Computed values

1. MgMnF4 (C2/c): HISS electron effective mass 0.54 m_0
2. intermetallic Ti5Nb2Au (I4/mmm), V_Ti^0 center (next to 2 Au, 4 Nb and 2 Ti), 32-atom cell: TM density of states within about 0.4 eV of the Fermi energy 1.389 states/eV per atom
3. ZnAg2AsSe2S2 (C2): PET-MAD-S 1.6 (machine-learned potential) isotropic aggregate VS 1.325 km/s, θD from the mean sound velocity 155.5 K
4. Al2NP (Pmc2_1): PET-OMAD-S+D3(BJ) (machine-learned potential) V/N 14.4 Å³/atom
5. Sc2Pd2Sn (R-3m), neutral Sn vacancy, 35-atom cell: DFT (r2SCAN) average outward displacement of the defect's nearest neighbors -0.102 Å, displacement d_max of the most displaced host atom 0.294 Å
6. Y2LaO4I (P4/mmm): BLYP theoretical band gap 2.36 eV
7. TaW2Mo (F-43m), (110) surface, 9.0 Å film: HLE17 electron work function 4.97 eV
8. Lu3In3Te5Se (Cm): PET-OMAD-S (machine-learned potential) V/N 30.1 Å³/atom
9. tetragonal scheelite BiVO4 (I41/a), P substituting for Bi, 1 in 4: OFR2 (remark: doubtful: it includes the strain energy of another functional's geometry) substitution energy E_sub 1.35 eV
10. Rb2PoCl6 (101) surface (I4/m), 17.9 Å film: HSEsol theoretical band gap 4.27 eV
11. magnesium yttrium platinum phosphide MgYPt2P2 (P6_3/mmc): BEEF-vdW density of states within about 0.4 eV of the Fermi energy 0.360 states/eV per atom
12. intermetallic Mn4Al3, (001)-oriented slab, about 10 Å thick ({100} on the underlying cubic axes), with In for the outermost Al: DFT (PBEsol) average distance from each atom to its closest neighbor 2.495 Å, out-of-plane distance between the outermost atoms 9.518 Å, substituent–host nearest-neighbor distance in the film 2.818 Å